DFT results

KNa8Tl4 [I4/mmm] | DFT-r2SCAN | ΔHf: -0.11 eV per atom
K2W(O2)4 [R-3c] | r2SCANh | high-frequency dielectric constant ε∞: 2.53 | lowest Γ-point optical vibrational wavenumber: 27 1/cm | highest phonon frequency at Γ with the non-analytical term correction: 959 1/cm
Fe5B2 [Cmmm] | DFT-r2SCAN | bulk elastic modulus: 208 GPa
InIrO4 [P2/c], double counting: following, bands: r2scan, kelvin: 600 | r2SCAN+DMFT at 600 K, paramagnetic, with an assumed rate for phonons | ρ(T = 600 K) calculated within DMFT: 184 μΩ·cm
GaSiO3 [P-31m], temperature: 300 | DFT-HSE06 | lattice thermal conductivity along the most conductive direction at 300 K from the Boltzmann transport equation with HSE06: 50.86 W/m·K | Tr(κL)/3 of the isotope-pure crystal at 300 K from the phonon Boltzmann equation with HSE06: 44.77 W/m·K | relative contribution of four-phonon processes to the scattering of heat-carrying modes at 300 K, from the Boltzmann transport equation with HSE06: 2.3 % | phonon mean free path at which the normalized cumulative κL reaches 0.5 (BTE with HSE06, T = 300 K): 311.1 nm | lattice contribution to the a-axis thermal conductivity at 300 K (HSE06 + BTE): 50.86 W/m·K | BTE-calculated LTC along the b axis at 300 K using HSE06: 50.86 W/m·K
stannite CuZn2InS4 [I-42m], temperature: 300 | DFT-HSE06 | HSE06 κph(300 K) along the crystallographic c axis from the Peierls–Boltzmann equation: 13.63 W/m·K
K2HfTe3 [C2/m] | Boltzmann equation in the hybrid HSE06 | proportion of lattice thermal conductivity due to interband phonon tunnelling at 300 K (Boltzmann transport, HSE06): 20.20 % | κL,max/κL,min at 300 K (HSE06, BTE): 1.63 | lattice thermal conductivity along the least conductive direction at 300 K (BTE, HSE06): 0.51 W/m·K | average phonon linewidth-to-frequency ratio at 300 K from the Boltzmann transport equation with HSE06: 5.02 % | Tr(κph)/3 at 300 K at the HSE06 level: 0.70 W/m·K
quaternary Heusler MnCoNiSn | PBEsol, at 300 K with vibrations | mean atomic volume at T = 300 K from the PBEsol functional with lattice vibrations: 13.24 Å³/atom
(107)-oriented Pd3Pt2 surface [I4/mmm] | DFT-r2SCAN | E_vac − EF: 5.25 eV
YBi3S6 [R-3], (11-20) surface | r2SCAN+rVV10 | surface energy γ: 0.37 J/m2
Ag7Hf6F31 [R-3] | r2SCAN0 | high-frequency dielectric constant ε∞: 2.59 | lowest Γ-point optical vibrational wavenumber: -101 1/cm | highest phonon frequency at Γ with the non-analytical term correction: 611 1/cm
RuRh2 [I4/mmm] | DFT-r2SCAN | volume: 13.7 Å³/atom